Calculated properties

Task: estimate the r²SCAN result for C3 Hf2 S1 Zr2 in No. 65 (superlattice, 1/1 stacking).
Answer: average nearest-neighbor distance around Zr (CN = 6) 2.411 Å

Task: estimate the r2SCAN+D3(BJ) result for Hf1 Te8 Ti2 Zr1 in No. 10 (superlattice, 2/2 stacking).
Answer: average nearest-neighbor distance around Zr (CN = 6) 2.876 Å and average nearest-neighbor distance around Hf (CN = 6) 2.854 Å

Task: estimate the r2SCAN+D3(BJ) result for Hf2 S7 Sn1 Te1 Zr1 in No. 6 (superlattice, 2/2 stacking).
Answer: average nearest-neighbor distance around Zr (CN = 6) 2.593 Å and average nearest-neighbor distance around Sn (CN = 6) 2.612 Å